* MnMg6As2 (P-62c): HSE06 (remark: not the ground state; doubtful: it includes the strain energy of another functional's geometry) total energy minus that of the P-62m configuration in which 50% of pairs are unlike 41.26 meV atom⁻¹
* In6CuSb2 (P-62m), 42% unlike-species pairs, P-62m ordering: BEEF-vdW (remark: doubtful: it includes the strain energy of another functional's geometry) total energy minus that of the P-62m configuration in which 50% of pairs are unlike 31.94 meV atom⁻¹
* Bi2SnHf6 (P-6): HSE06 (remark: doubtful: it includes the strain energy of another functional's geometry) total energy minus that of the P-62m configuration in which 50% of pairs are unlike 34.23 meV atom⁻¹
* Al6CoGe2 (P-6): r²SCAN (remark: doubtful: a label or description may not fit the structure that was computed) total energy minus that of the P-62m configuration in which 50% of pairs are unlike 92.28 meV atom⁻¹